First-principles data

crystal	case	method	remark	result
Pbcn Hf₀.₅Zr₀.₅O₂ (001) slab in vacuum (4 cation layers)	indexed with a = 5.0 Å, b = 5.7 Å, c = 5.2 Å, alternating Hf/Zr layers, no adsorbates	HSE06 on r2SCAN+rVV10 geometries	not checked against measurements; the k-mesh can miss a band edge	ionisation potential averaged over the two faces 7.62 eV; electron affinity averaged over both surfaces 2.55 eV; calculated E_g (counting any surface states) 5.07 eV
slab model of the monoclinic HfO₂ (001) surface (P21/c, free-standing, 6 cation layers)	adsorbate-free (1 × 2) surface unit cell	HSE06 on r2SCAN+rVV10 geometries	this method missed its lab check; the k-mesh can miss a band edge	ionization energy from the bulk VBM averaged over both surfaces 8.81 eV
slab model of the monoclinic ZrO₂ (001) surface (P21/c, free-standing, 4 cation layers)	lateral cell dimensions optimized, as-cut areas used, no adsorbates	r2SCAN+rVV10	not checked against measurements; the film left that phase as it relaxed, and what it became depends on the search; the k-mesh can miss a band edge	ionisation potential averaged over the two faces 8.36 eV; electron affinity averaged over both surfaces 3.65 eV; calculated E_g (counting any surface states) 4.71 eV